First-principles data

Calculations on Cs2NaSbSe4 (I-42m) with vdW-DF3-opt1 yield an average electron effective mass of 0.71 m₀.